tetragonal RuIr in P4/mmm, No. 123 by PET-OMAD-S (machine-learned potential) => Hill shear modulus 255.0 GPa, aggregate Young's modulus Y (VRH) 613.8 GPa, ΔE$_{mix}$ vs. Fm$\bar{3}$m Ir and Fm$\bar{3}$m Ru -62.77 meV per atom, Poisson's ratio (Hill) 0.203, polycrystalline longitudinal elastic wave velocity v$_l$ 6.206 km s⁻¹, v$_t$ (polycrystal) 3.787 km s⁻¹
rhombohedral TiBiRu$_2$O$_6$ in R3, No. 146 by MACE-MPA-0 (machine-learned potential) => Hill shear modulus 22.19 GPa, aggregate Young's modulus Y (VRH) 64.01 GPa, Γ-point frequency of the computational cell's topmost phonon branch 555.9 cm^-1, Poisson's ratio (Hill) 0.443, polycrystalline longitudinal elastic wave velocity v$_l$ 5.260 km s⁻¹, v$_t$ (polycrystal) 1.689 km s⁻¹
monoclinic CoNiAl$_2$ in P2$_1$, No. 4 by MACE-MPA-0 (machine-learned potential) => Hill shear modulus 82.54 GPa, aggregate Young's modulus Y (VRH) 210.5 GPa
orthorhombic Hf$_3$TaWC$_5$ in Imm2, No. 44 by PET-MAD-S 1.6 (machine-learned potential) => Hill shear modulus 158.8 GPa, aggregate Young's modulus Y (VRH) 394.6 GPa, Γ-point frequency of the computational cell's topmost phonon branch 647.6 cm^-1, excess enthalpy over a mechanical mixture of Immm Ta$_4$WC$_5$ and Immm Hf$_4$WC$_5$ -6.887 meV per atom
trigonal Pb$_3$S$_2$Se in P$\bar{3}$m1, No. 164 by DFT-PBE => Hill shear modulus 29.19 GPa, aggregate Young's modulus Y (VRH) 73.52 GPa, C$_{11}$ 87.64 GPa, C$_{12}$ 27.03 GPa, C$_{13}$ 38.17 GPa, C$_{33}$ 76.05 GPa
SnSi2Ge3 in I-4m2 by DFT-PBE => Hill shear modulus 44.71 GPa, aggregate Young's modulus Y (VRH) 108.6 GPa, C$_{11}$ 130.0 GPa, C$_{12}$ 18.47 GPa, C$_{13}$ 41.03 GPa, C$_{33}$ 109.2 GPa
cubic YAl$_3$F$_{12}$ in Im$\bar{3}$m, No. 229 by SevenNet-l3i5 (machine-learned potential) => Hill shear modulus 46.52 GPa, aggregate Young's modulus Y (VRH) 121.4 GPa, Γ-point frequency of the computational cell's topmost phonon branch 774.2 cm^-1, excess enthalpy over a mechanical mixture of Pm$\bar{3}$m YF$_3$ and Pm$\bar{3}$m AlF$_3$ 61.36 meV per atom, Poisson's ratio (Hill) 0.305, polycrystalline longitudinal elastic wave velocity v$_l$ 7.572 km s⁻¹
tetragonal NbW$_2$Mo$_2$ in I4mm, No. 107 by PET-MAD-S 1.6 (machine-learned potential) => Hill shear modulus 87.50 GPa, aggregate Young's modulus Y (VRH) 228.5 GPa, C$_{11}$ 330.4 GPa, C$_{12}$ 130.1 GPa, C$_{13}$ 130.2 GPa, C$_{33}$ 319.6 GPa